We ran PET-OMAD-S (machine-learned potential) on the (110) face of B2 rhodium aluminide (film 8.5 angstroms in thickness) and found that its surface energy σ is 1.92 J m⁻².

When the (001) face of BaCO3 (barium carbonate) in Pnma, no. 62 (film 8.9 angstroms in thickness) is calculated with GLLB-SC, the calculated band gap is 8.10 eV.